First-principles data

[DFT-r2SCAN] AgSn2InTe4 (P2/m), neutral Ag interstitial, 32-atom supercell: maximum host-atom displacement = 0.355 Å
[DFT-r2SCAN] Sr3Al2SnO9 (P-3m1), neutral O interstitial, 45-atom supercell: maximum host-atom displacement = 0.657 Å
[DFT-r2SCAN] HfTaFe4 (P-3m1), neutral vacant Fe site (site 2 of 3), 36-atom supercell: maximum host-atom displacement = 0.110 Å
[DFT-r2SCAN] BaCu2In (R-3m), neutral vacant Ba site, 32-atom supercell: maximum host-atom displacement = 0.346 Å
[DFT-r2SCAN] ordered Mg0.75Zn0.25O (C2/m), neutral Zn interstitial, 32-atom supercell: maximum host-atom displacement = 0.301 Å
[DFT-r2SCAN] PtNi5Al6 (Pmmm), neutral Pt-on-Al antisite (next to 6 Al and 8 Ni), 24-atom cell: maximum host-atom displacement = 0.158 Å
[DFT-r2SCAN] Y4InS2 (P21/m), neutral S interstitial, 28-atom supercell (remark: doubtful: the result may have an error that comes from the set-up or the analysis): maximum host-atom displacement = 3.294 Å
[DFT-r2SCAN] ZrFe3Ge2 (P63/mmc), neutral Fe interstitial, 36-atom supercell: maximum host-atom displacement = 0.243 Å